Calculated properties

monoclinic Lu2Bi4O9 in C2, monoclinic, on the lattice of La2Bi4O9 | PBEsol (remark: doubtful) | CBM effective mass 0.75 m_0
trigonal ordered AlTe0.25Se0.5S0.25 in P3m1, trigonal | r2SCAN+D3(BJ) | CBM effective mass 0.48 m_0
InAlB2N4 in P3m1 | r2SCAN | CBM effective mass 0.46 m_0
orthorhombic SrSnO3 (strontium stannate) in Imma, orthorhombic, +2% biaxial strain in the (100) plane | mBJ | CBM effective mass 0.36 m_0
rhombohedral Be3Zn4S5Se2 in R3m, rhombohedral, +6.75% shear strain between [1-100] and [0001] | r2SCAN | CBM effective mass 0.27 m_0
monoclinic C18H10Cl2Sb2 in P21/c, monoclinic | HSE06+D3 | CBM effective mass 1.68 m_0
monoclinic ordered Sr0.5Ca0.5As2O4 in Cm, monoclinic | rev-vdW-DF2 | CBM effective mass 1.43 m_0
trigonal Ca2ZnS3 in P-3m1, trigonal | LDA+U | CBM effective mass 0.48 m_0
rhombohedral Hg2Zn5S5Se2 in R3m, rhombohedral | r2SCAN | CBM effective mass 0.13 m_0
Na2Ta2Se3S in P3m1 | MGGAC | CBM effective mass 0.51 m_0
Mg4CdHgSn2Se8 in Pm, on the lattice of Mg4CdHgZn2Se8 | r2SCAN (remark: doubtful: a control may not isolate what it is meant to, or may not be quite as described) | CBM effective mass 0.24 m_0
trigonal Sr3In3Ge2TaO14 in P321, trigonal | SCAN | CBM effective mass 0.41 m_0
monoclinic Si (silicon) in C2/m, monoclinic, +3.6% biaxial strain in the (010) plane | PBEsol (remark: doubtful) | CBM effective mass 0.26 m_0 [measured: unstrained Si (phase not stated): electron mass 0.19 m_e (smallest effective mass)]
chalcopyrite silver aluminium telluride, +3% biaxial strain in the (100) plane | r2SCAN-L | CBM effective mass 0.14 m_0
tetragonal LaAsO4 (lanthanum arsenate) in I41/a, tetragonal, on the lattice of LaSbO4 | r2SCAN | CBM effective mass 0.67 m_0
trigonal ZrSiC2 in P3m1, trigonal, +1.5% biaxial strain in the (0001) plane, other dimensions held | revTPSS | CBM effective mass 0.35 m_0
rhombohedral SnPb4Se4Te in R3m, rhombohedral | r2SCAN+rVV10 | CBM effective mass 0.14 m_0
triclinic C7H9NO2S in P1, triclinic, +0.75% biaxial strain in the (100) plane | rVV10 (remark: doubtful: the cell isn't fully relaxed) | CBM effective mass 2.38 m_0
Rb2GeClBr5 in I4mm | r2SCAN | CBM effective mass 0.39 m_0
CuMnO2 in P-1, +2% biaxial strain in the (001) plane, other dimensions held | r2SCAN | CBM effective mass 1.07 m_0
Ge3S4Se2, sheet, on the lattice of Sn3S4Se2 | PBEsol (remark: doubtful) | CBM effective mass 0.35 m_0
C6H4BBrO2 in C2/c, -2.25% biaxial strain in the (001) plane, other dimensions held | HSE06+D3 | CBM effective mass 1.38 m_0
rhombohedral Sr2SbI in R-3m, rhombohedral | rev-vdW-DF2 | CBM effective mass 0.40 m_0
tetragonal MgTiO3 (magnesium metatitanate) in P4mm, tetragonal | LDA+U | CBM effective mass 0.54 m_0